First-principles data

Formula & Case & Functional & Remark & Thermochemical reaction threshold ΔE(0 K) [eV] \\
\hline
the gas-phase dissociative electron attachment e⁻ + GaH2(NHMe) → GaH2 + NHMe⁻ & - & r2SCAN-D4//ωB97X-D3(BJ) & not checked against measurements & 3.22 \\
gas-phase dissociative electron attachment e⁻ + PHMe → PH + CH3⁻ & - & B2GP-PLYP-D3(BJ)//ωB97X-D3(BJ) & not checked against measurements & 2.83 \\
dissociative electron capture by RhCl(PF$_{3}$) in the gas phase giving RhCl + PF$_{3}$⁻ & - & r2SCAN-D4//ωB97X-D3(BJ) & not checked against measurements; a ground state's spin is unsure & 2.32 \\
dissociative electron ionisation of an isolated SiH$_{3}$(NC$_{4}$H$_{8}$) molecule into SiH$_{2}$(NC$_{4}$H$_{8}$)⁺, atomic hydrogen and 2 outgoing electrons & ligand: pyrrolidino & ωB97M-V//ωB97X-D3(BJ) & not checked against measurements & 9.86 \\
gas-phase dissociative ionization e⁻ + TiMeCl2 → TiMeCl⁺ + Cl + 2 e⁻ & - & CCSD(T)//ωB97X-D3(BJ) & not checked against measurements & 12.26 \\
gas-phase ion-pair formation e⁻ + Ti(OiPr) → Ti⁺ + OiPr⁻ + e⁻ & - & B2GP-PLYP-D3(BJ)//ωB97X-D3(BJ) & not checked against measurements; a ground state's spin is unsure & 8.98 \\
gas-phase dissociative ionization e⁻ + PH2(OiPr) → PH2 + OiPr⁺ (rearranged) + 2 e⁻ & - & PBE0-D3(BJ)//ωB97X-D3(BJ) & not checked against measurements & 8.88 \\
gas-phase dissociative ionization e⁻ + AuMe(PF3) → Au(PF3)⁺ + CH3 + 2 e⁻ & - & ωB97M-V//ωB97X-D3(BJ) & not checked against measurements & 10.45 \\
the gas-phase dissociative electron attachment e⁻ + C2HCl3 → CCl2CH⁻ (as loosely held pieces) + Cl & parent molecule: trichloroethylene & PBE0-D3(BJ)//ωB97X-D3(BJ) & not checked against measurements & 1.29 \\
gas-phase dissociative ionization e⁻ + SnMe2(NH2)2 → SnMe2(NH2)⁺ + NH2 + 2 e⁻ & - & CCSD(T)//ωB97X-D3(BJ) & not checked against measurements & 9.48 \\
gas-phase dissociative electron attachment e⁻ + AsH2(iPr) → AsH(iPr) + H⁻ & - & ωB97M-V//ωB97X-D3(BJ) & not checked against measurements & 2.31 \\
gas-phase DEA reaction ScOF + e⁻ → ScF⁻ + O & - & CCSD(T)//ωB97X-D3(BJ) & not checked against measurements & 5.90 \\